First-principles data

| Crystal | System | Functional | Remark | Mean inverse phonon lifetime at 2 THz from defect-induced force-constant changes alone [ns⁻¹] | Mean inverse phonon lifetime at 3 THz from defect-induced force-constant changes alone [ns⁻¹] | Mean inverse phonon lifetime at 4 THz from defect-induced force-constant changes alone [ns⁻¹] | Mean inverse phonon lifetime at 6 THz from defect-induced force-constant changes alone [ns⁻¹] | Mean inverse phonon lifetime at 8 THz from defect-induced force-constant changes alone [ns⁻¹] | Mean inverse phonon lifetime at 12 THz from defect-induced force-constant changes alone [ns⁻¹] |
|---|---|---|---|---|---|---|---|---|---|
| 4H-silicon carbide | Ni at the C position (Ni_C), 4H phase, k-type C position, uncharged, defect conc. 1E20/cm3 | r2SCAN + T-matrix and Boltzmann transport | this method missed its lab check | 2.6 | 22 | 170 | 230 | 210 | 140 |